Computed values

compound; space group; case; functional; remark; result
alpha-cristobalite SiO2 (101) surface, single silanol coverage 4.9 /nm²; -; "reaction O-WCl4* + N2H4 → O-WCl3(NHNH2)* + HCl (co-reactant's ligand exchange; following O-H* + WCl5 → O-WCl4* + HCl; the grafted W is bonded to one O and one OH of the surface), slab model with a 1.63 nm² lateral cell"; transition-state theory on HSE06-D3(BJ)//r²SCAN+rVV10; "r2SCAN+rVV10 missed its lab check on barriers; the products lie above the transition state; the saddle may be that of another motion"; "log10 of the rate coefficient in s⁻¹ for crossing the barrier out of the adsorbed state at 100 °C -4.0; log10 of the rate coefficient in s⁻¹ for crossing the barrier out of the adsorbed state at 200 °C -0.4; log10 of the rate coefficient in s⁻¹ for crossing the barrier out of the adsorbed state at 300 °C 1.9; log10 of the rate coefficient in s⁻¹ for crossing the barrier out of the adsorbed state at 400 °C 3.6"
monoclinic HfO2; P21/c; lutetium replacing hafnium (LuHf), charge +1, spin 1, about C1 symmetry, nucleus: Hf with 7 O at 2.04 to 2.23 Å, 2.14 Å from the atom with the most spin; DD-PBE0 on HSE06 geometries; "a lower, rearranged state exists; the isotropic part lacks core polarization"; "¹⁷⁷Hf isotropic hyperfine parameter a_iso -9.42 MHz; axial part (A∥ − A_iso)/2 of the ¹⁷⁷Hf hyperfine tensor -0.38 MHz"
amorphous In-Ga-Zn oxide (In:Ga:Zn = 4:1:1); -; "Zn atom (bonded to 5 O; 3.13 Å from the defect) at an O vacancy holding two H (charge +2; as one H on metal and a hydroxyl; the missing O was bonded to 4 In; nearest metals In at 2.1 Å, In at 2.3 Å, In at 2.5 Å, In at 2.6 Å and Ga at 3.3 Å)"; r2SCAN; "not checked against measurements; a learned potential made the glass; without the cell's charged background, about 0.2 eV higher per unit of positive charge; with the core hole its sign may differ"; "initial-state contribution to the Zn 1s binding energy shift from the average over Zn atoms in the defect-free film 0.01 eV; Zn 1s BE shift (initial state only, same atom, defective minus pristine) 0.27 eV"
Si at the Σ19 (331)[1-10] symmetric tilt grain boundary in fcc Al; -; substituting for Al, 1.15 solute atoms per nm²; r2SCAN; -; "minimum Si-Al internuclear distance 2.52 angstrom; additional expansion perpendicular to the boundary plane vs. the clean boundary -0.03 angstrom"